DFT results

Compound & Symmetry & Case & Functional & Film's refractive index n at 250 nm & Film's extinction coefficient k at 250 nm \\
\hline
double perovskite Ba2NiMoO6 & Fm-3m & gap: HSE06, wavelength: 250, period: 100, width: 30, height: 150 & r²SCAN+U with the gap of HSE06, with independent particles & 3.28 & 1.54 \\